We ran r2SCAN on Ti replacing Si at the Σ11 (113)[1-10] STGB in fluorite-structure CoSi2 (substituting for Si 2.4 Å from the boundary plane, one solute atom per 0.94 nm²) (remark: not checked against measurements) and found that its energy change on moving the solute from a substitutional site in bulk CoSi2 to the segregation site is -0.49 eV.

When S substituting for Si at the coincidence interface of Si-terminated CoSi2(111) with two sheets of graphene (one solute atom per 1.10 nm², matched at 3:7 surface cells, rotated by 10.9°, graphene strained by 0.1% and 0.1%) is calculated with rev-vdW-DF2 (remark: not checked against measurements; an idealized interface, with no sites tried inside the graphene), the impurity segregation energy at the most favourable site with respect to a substitutional lattice site in bulk CoSi2 (negative = exothermic) is -1.71 eV.

When the Co_Si substitutional defect at the coincidence-site-lattice interface of Si-terminated CoSi2(111) with β-phase Si3N4(0001) (one antisite atom per 0.49 nm², matched at 4:1 surface cells, rotated by 0°, Si3N4 strained by -1.2% and -1.2%) is calculated with RPBE (remark: not checked against measurements; an idealized interface, with no sites tried inside the Si3N4; the antisite atom relaxes over 1 Å off that site), the impurity segregation energy at the most favourable site with respect to a substitutional lattice site in bulk CoSi2 (negative = exothermic) is -0.27 eV.

When Cl substituting for Co at the coincidence interface of Si-terminated CoSi2(111) with Ru(0001) (substituting on the most open Co site, one solute atom per 0.86 nm², matched at 7:13 surface cells, rotated by 5.2°, Ru strained by 2% and 2%) is calculated with r2SCAN (remark: not checked against measurements; an idealized interface, with no sites tried inside the Ru), the energy change on moving the solute from a substitutional site in bulk CoSi2 to the segregation site is -1.00 eV.

When Si-site As at the coincidence heterointerface of CoSi2(111) (Si termination) with TaN(0001) (WC prototype, N termination) (one solute atom per 0.86 nm², matched at 7:12 surface cells, rotated by 10.9°, TaN strained by -2.2% and -2.2%) is calculated with r2SCAN (remark: not checked against measurements; an idealized interface, with no sites tried inside the TaN; a lower structure may exist; the clean interface may be only metastable), the impurity segregation energy at the most favourable site with respect to a substitutional lattice site in bulk CoSi2 (negative = exothermic) is -0.34 eV.

We ran r2SCAN on Cl substituting for Si at the coincidence interface of Si-terminated CoSi2(111) with N-terminated wurtzite AlN(000-1) (one solute atom per 1.10 nm², matched at 9:13 surface cells, rotated by 13.9°, AlN strained by 0.7% and 0.7%) (remark: not checked against measurements; an idealized interface, with no sites tried inside the AlN; may not be fully relaxed) and found that its impurity segregation energy at the most favourable site with respect to a substitutional lattice site in bulk CoSi2 (negative = exothermic) is -2.00 eV.

When S substituting for Si at the coincidence interface of Si-terminated CoSi2(111) with bcc Ta(110) (one solute atom per 1.22 nm², matched at 5:8 surface cells, rotated by 24.7°, Ta strained by 0.5% and -1.5%) is calculated with PBEsol (remark: not checked against measurements; an idealized interface, with no sites tried inside the Ta), the impurity segregation energy at the most favourable site with respect to a substitutional lattice site in bulk CoSi2 (negative = exothermic) is -0.91 eV.

When As in place of Si at the coincidence phase boundary where Si-terminated CoSi2(111) meets Si-terminated 3C-SiC(111) (one solute atom per 1.10 nm², matched at 9:13 surface cells, rotated by 13.9°, SiC strained by 1.5% and 1.5%) is calculated with RPBE (remark: not checked against measurements; an idealized interface, with no sites tried inside the SiC), the impurity segregation energy at the most favourable site with respect to a substitutional lattice site in bulk CoSi2 (negative = exothermic) is -0.65 eV.

When Al substituting for Co at the coincidence interface of Si-terminated CoSi2(111) with Ti(0001) (substituting on the most open Co site, one solute atom per 0.86 nm², matched at 7:12 surface cells, rotated by 10.9°, Ti strained by -2.2% and -2.2%) is calculated with r2SCAN (remark: not checked against measurements; an idealized interface, with no sites tried inside the Ti; the partner has distorted; the host has moments that may be an artifact; the interface was relaxed in a higher electronic state), the energy change on moving the solute from a substitutional site in bulk CoSi2 to the segregation site is -0.46 eV.